HSE06 on r2SCAN geometries predicts that an H atom (neighbours Zn at 1.66 Å (which has 3 O), In at 1.87 Å (5 O), Zn at 1.97 Å (4 O); nearest O at 2.45 and 2.48 Å) at an O vacancy holding one H (charge -1; as H on metal; the missing O was bonded to 1 In, 1 Ga and 2 Zn; nearest metals Zn at 1.6 Å, Zn at 1.9 Å, Ga at 2.2 Å, In at 2.6 Å and Ga at 3.0 Å) in amorphous InGaZnO4 (cooled at 3 K/ps) (remark: such values missed their lab check, which had only other elements; a learned potential made the glass; metals trap two of the electrons, and in HSE06 such forms are almost never as stable as charge +1) has a nuclear quadrupole coupling constant C_Q of ²H of 0.039 MHz and an asymmetry parameter of the nuclear quadrupole interaction of 0.89.